Computed values

Crystal, Space group, System, Theory, Volume per atom [Å³/atom]
Ga2Al3N3P2, R3m, -, MS-B86bl, 14.4
Zn3S2Se, R3m, +4.5% biaxial strain in the (0001) plane, SevenNet-l3i5+D3(BJ) (machine-learned potential), 21.8
Nb8Hf, I4/mmm, -, GGA-PBEsol, 17.9
ZnAl2B6, P6/mmm, -, PET-OMat-S (machine-learned potential), 8.7
VCu3, Fm-3m, -, MACE-MPA-0 (machine-learned potential), 12.6
W3Mo5, P-4m2, -, PET-OMAD-S (machine-learned potential), 15.5
W2ZnS4, Fd-3m, -, HSE, 17.8
In4N3As, P3m1, -2.4% uniaxial strain along [0001], HISS, 17.5